vdW-DF2 run on HfVSe4 (P2/m) finished: bulk modulus = 29 GPa
PET-OMat-S (machine-learned potential) run on BaCaNi₂Sb₄V₂ (C222) finished: bulk modulus = 51 GPa
HSE06 hybrid DFT run on Al₃CuLa₂ (Cm) finished: bulk modulus = 60 GPa
DFT (PBEsol) run on Cu2GaIn3 (P-4m2) finished: bulk modulus = 72 GPa